First-principles data

Formula & Space group & Case & Functional & Remark & Result \\
\hline
Al3InP4S12Se4 & P1 & - & DFT-PBEsol & - & reciprocal of the direction-averaged inverse hole effective mass 0.803 m_0; median optical transition energy 5.406 eV \\
Pb$_{5}$Sn$_{2}$Se$_{7}$ & Immm, No. 71 & Immm atomic arrangement with 48% mixed pairs & BLYP & doubtful: it includes the strain energy of another functional's geometry & total energy with respect to the Immm configuration with 43% unlike-atom pairs 0.027 meV per atom \\
PtGe3SSe3 & Cm & - & BLYP & doubtful: the gap is so narrow that the bands may be crossed or inverted & theoretical minimum direct band gap 0.966 eV \\
Ti3Ag3Pt2 & R-3m & - & r²SCAN-L & doubtful: it includes the strain energy of another functional's geometry & E$_{f}$ -0.17 eV per atom \\
InSbO$_{4}$ (indium antimonate) & Cmmm, No. 65 & - & DFT-PBEsol & - & E$_{f}$ -1.60 eV per atom \\
Pb$_{3}$CdSe$_{4}$ & I4/mmm, No. 139 & - & DFT-PBEsol & - & elastic tensor component C$_{44}$ 16.63 GPa; Poisson's ratio (Voigt–Reuss–Hill average) 0.286; longitudinal sound velocity v$_{l}$ (polycrystalline) 3.392 km/s; isotropic aggregate V$_{S}$ 1.857 km/s; Debye temperature (elastic) 205.5 K \\
cotunnite HfO2 & Pnma & +3% biaxial strain in the (001) plane & DFT (r2SCAN) & - & average electron effective mass 0.91 m_0 \\
Ce2CoNiN & P4/mmm & - & WC & - & density of states within about 0.2 eV of the Fermi energy 2.062 states/eV per atom; spin polarisation in the vicinity of the Fermi level 3.85 %; maximum local spin moment 0.525 Bohr magnetons \\
Mg$_{3}$HfTi$_{2}$Pt$_{6}$ & Cmmm, No. 65 & - & AM05 & doubtful: it includes the strain energy of another functional's geometry & E$_{f}$ -0.87 eV per atom \\
Mo2WGe2 & P4/mbm & on the lattice of Ti2WGe2 & SOGGA & - & theoretical E$_{gap}$ 0.00 eV \\
Sb$_{3}$Ga$_{3}$N$_{5}$As & P3m1, No. 156 & at a pressure of 1 GPa & HSE06+D3(BJ) & - & density of states within about 0.4 eV of the Fermi energy 0.155 states/eV per atom \\
NO$_{2}$ (nitrogen(IV) oxide) & P$\bar{1}$, No. 2 & - & DFT (LDA) & - & average electron effective mass 2.18 m_0 \\
TiWCSi & R3m, No. 160 & - & MACE-MPA-0 (machine-learned potential) & - & E$_{f}$ -0.44 eV per atom \\
Ga$_{2}$SiO & I$\bar{4}$2d, No. 122 & - & DFT (r2SCAN) & doubtful: the gap is so narrow that the bands may be crossed or inverted & theoretical E$_{gap}$ 0.07 eV \\
Sc$_{6}$IrCo$_{5}$ & Cmmm, No. 65 & +3% uniaxial strain parallel to [001] & DFT-PBEsol & doubtful & energy difference ΔE with respect to the unstrained lattice 4.433 meV per atom \\
AuSn & P4/mmm, No. 123 & - & DFT (LDA) & - & density of states within about 0.2 eV of the Fermi energy 0.431 states/eV per atom; average Fermi velocity 11.85 10⁵ m/s \\